Simulation summary

At the MACE-MPA-0 (machine-learned potential) level, ordered Ge0.5Sn0.5S0.5Te0.5 (R3m) shows a lowest zone-center optical phonon frequency (negative if imaginary) of 58.22 cm⁻¹.

According to Stillinger-Weber (force field), ordered Hg0.5Zn0.5Se (P3m1) has a lowest zone-center optical phonon frequency (negative if imaginary) of 23.35 cm⁻¹.

According to rigid-ion Morse (force field), ordered Mg0.5Zn0.5O (Pmn21) (under uniaxial strain of -3% in the [010] direction) has a lowest zone-center optical phonon frequency (negative if imaginary) of 115.9 cm⁻¹.

According to DFT (r2SCAN), wurtzite InSb (P63mc) (+1.6% biaxial strain in the (0001) plane) has a lowest zone-center optical phonon frequency (negative if imaginary) of 31.79 cm⁻¹.

At the PBE+D3(BJ) level, AsSbSTe2 (R3m) (pressure: 2 GPa) shows a lowest zone-center optical phonon frequency (negative if imaginary) of 53.33 cm⁻¹.

At the DFT (PBEsol) level, B1 hafnium(III) nitride (-1.2% biaxial strain parallel to (001)) shows a lowest zone-center optical phonon frequency (negative if imaginary) of 498.3 cm⁻¹.

At the DFT (PBEsol) level, W2MoSi6 (C222) (pressure: 10 GPa) shows a lowest zone-center optical phonon frequency (negative if imaginary) of 162.0 cm⁻¹.

According to DFT (PBE), a sheet of GeS (+0.5% biaxial strain in its plane) has a lowest zone-center optical phonon frequency (negative if imaginary) of 87.17 cm⁻¹.

According to SevenNet-l3i5 (machine-learned potential), Na2KSe3 (Amm2) has a lowest zone-center optical phonon frequency (negative if imaginary) of 36.61 cm⁻¹.

At the DFT (PBEsol) level, ordered Ga0.75Al0.25P (Amm2) (+1.5% (001) biaxial strain, out-of-plane dimension fixed) shows a lowest zone-center optical phonon frequency (negative if imaginary) of 76.78 cm⁻¹, an average high-frequency dielectric constant of 10.25 and a long-wavelength refractive index n∞ averaged over polarisation directions of 3.202.

At the PBE+D3(BJ) level, 1T-platinum(IV) selenide (under uniaxial strain of -2% in the [0001] direction) shows a lowest zone-center optical phonon frequency (negative if imaginary) of 159.8 cm⁻¹.

According to EAM (force field), Ti2MoCo (P4/mmm) has a lowest zone-center optical phonon frequency (negative if imaginary) of 151.6 cm⁻¹.

According to SevenNet-l3i5 (machine-learned potential), ordered Mg0.5Cd0.5S0.75Se0.25 (P3m1) has a lowest zone-center optical phonon frequency (negative if imaginary) of 34.49 cm⁻¹.

At the PBE+D3(BJ) level, rhombohedral indium(II) selenide (under uniaxial strain of +1% in the [0001] direction) shows a lowest zone-center optical phonon frequency (negative if imaginary) of 38.14 cm⁻¹.

According to DFT (LDA), ScGa2AlSe6 (R3) has a lowest zone-center optical phonon frequency (negative if imaginary) of 72.50 cm⁻¹.

According to DFT (PBEsol), Mg3CTe (Pm-3m) has a lowest zone-center optical phonon frequency (negative if imaginary) of 116.1 cm⁻¹.

According to DFT (LDA), K4TiSe4 (P-43m) has a lowest zone-center optical phonon frequency (negative if imaginary) of 33.02 cm⁻¹.

According to PET-OMat-S (machine-learned potential), ZrTa3C4 (C2/m) has a lowest zone-center optical phonon frequency (negative if imaginary) of 91.05 cm⁻¹.

According to PBEsol+D3(BJ), KLiSnN2 (P-4m2) (+1% biaxial strain parallel to (100)) has a lowest zone-center optical phonon frequency (negative if imaginary) of 92.71 cm⁻¹.

At the DFT (PBEsol) level, fluorite-type Al2Cu (pressure: 5 GPa) shows a lowest zone-center optical phonon frequency (negative if imaginary) of 289.0 cm⁻¹.

According to DFT (r2SCAN), ordered Sn0.5Si0.5O2 (Cmmm) has a lowest zone-center optical phonon frequency (negative if imaginary) of 149.3 cm⁻¹.

At the MACE-MPA-0 (machine-learned potential) level, Mo6CoSe8 Chevrel phase shows a lowest zone-center optical phonon frequency (negative if imaginary) of -46.11 cm⁻¹.

According to DFT (PBEsol), ordered Sn0.5Ge0.5O2 (P21/c) (-1.6% biaxial strain parallel to (001)) has a lowest zone-center optical phonon frequency (negative if imaginary) of 34.37 cm⁻¹.

At the MACE-MPA-0 (machine-learned potential) level, In3GaSe4 (I-42m) shows a lowest zone-center optical phonon frequency (negative if imaginary) of -33.42 cm⁻¹.